{"formula": "CHF3 adsorbed on amorphous HfO2 with 6.7 OH per nm²", "case": "coverage 0.84 per nm², intact", "xc": "HSE06-D3//r2SCAN+rVV10", "remark": "not checked against measurements; one small patch, and a learned potential made the glass", "adsorption energy E_ads (negative = exothermic) [eV]": -0.56}
{"formula": "adsorbed CF2 on alpha-quartz SiO2(0001), 9.7 geminal SiOH/nm²", "case": "molecular adsorbate, areal density 0.70 nm⁻²", "xc": "r2SCAN+rVV10", "remark": "this method missed its lab check; at best metastable, as a reacted form is lower in r2SCAN+rVV10", "adsorption energy E_ads (negative = exothermic) [eV]": -0.36}
{"formula": "Mo(CH2CHCH2)Cp(CO)2 adsorbed on Mo(110) precovered with 2.9 CH2CHCH2 per nm²", "case": "periodic surface cell of 1.75 square nanometres", "xc": "r2SCAN+rVV10//rev-vdW-DF2", "remark": "the same calculation in rev-vdW-DF2 missed its lab check on clean surfaces; the layer rearranges into a higher form than its reference, and a lower one may exist; an adsorbed state may be short-lived; the search may have missed a lower arrangement of the layer", "E_ads (negative if bound) [eV]": -2.86}
{"formula": "NF3 on amorphous Al2O3 bearing 7.2 nm⁻² F", "case": "molecular adsorbate, areal density 0.90 nm⁻²", "xc": "rev-vdW-DF2//r2SCAN+rVV10", "remark": "not checked against measurements; partly dissociated, with a bond stretched by over 18%; one small patch, and a learned potential made the glass; the surface is metastable, as it has a lower form; at best metastable, as a reacted form is lower in r2SCAN+rVV10", "adsorption energy E_ads (negative = exothermic) [eV]": -0.45}
{"formula": "WOCl4 adsorbed on Cl-terminated Si(100)-(2×1) with one Cl per dimer atom", "case": "molecular adsorbate, areal density 0.85 nm⁻²", "xc": "rev-vdW-DF2//r2SCAN+rVV10", "remark": "not checked against measurements", "adsorption energy E_ads (negative = exothermic) [eV]": -0.40}
{"formula": "Me2S2 adsorbed on bare Cu(111)", "case": "molecular adsorbate, areal density 1.14 nm⁻²", "xc": "r2SCAN+rVV10", "remark": "this method missed its lab check; at best metastable, as a reacted form is lower in r2SCAN+rVV10", "adsorption energy E_ads (negative = exothermic) [eV]": -1.27}
{"formula": "Ru(CH2CHCHCH2)(PhEt) adsorbed on Ru(0001)", "case": "PhEt: ethylbenzene", "xc": "r2SCAN+rVV10//rev-vdW-DF2", "remark": "the same calculation in rev-vdW-DF2 missed its lab check", "E_ads (negative if bound) [eV]": -3.91, "formation energy referenced to solid Ru and gas-phase CH4 and H2 [eV]": 10.69}
{"formula": "CH2F2 on clean C54-TiSi2(001)", "case": "molecular adsorbate, areal density 0.64 nm⁻²", "xc": "rev-vdW-DF2", "remark": "not checked against measurements; the thin slab distorts; the surface is metastable, as it has a lower form", "adsorption energy E_ads (negative = exothermic) [eV]": -0.52}
{"formula": "W(110) with adsorbed SiCl4", "xc": "rev-vdW-DF2", "remark": "this method missed its lab check", "E_ads (negative if bound) [eV]": -0.59, "formation energy referenced to gas-phase HCl, SiH4 and H2 [eV]": -3.75}
{"formula": "BCl3 adsorbed at the bare (10-10) facet of AlN", "case": "molecular adsorbate, areal density 1.08 nm⁻²", "xc": "ωB97M-V//r2SCAN+rVV10", "remark": "not checked against measurements; at best metastable, as a reacted form is lower in r2SCAN+rVV10", "adsorption energy E_ads (negative = exothermic) [eV]": -0.84}
{"formula": "Ta(NtBu)(NEt2)3 adsorbed on β-Si3N4(0001) with 6.0 OH and 6.0 NH per nm²", "case": "coverage 0.67 per nm², intact", "xc": "RPBE-D3//r2SCAN+rVV10", "remark": "not checked against measurements; the surface is metastable, as it has a lower form; at best metastable, as a reacted form is lower in r2SCAN+rVV10", "adsorption energy E_ads (negative = exothermic) [eV]": -1.11}
{"formula": "SiH3(NEt2) adsorbed on bare anatase TiO2(101)", "case": "coverage 0.86 per nm², intact", "xc": "RPBE-D3//r2SCAN+rVV10", "remark": "not checked against measurements", "adsorption energy E_ads (negative = exothermic) [eV]": -0.97}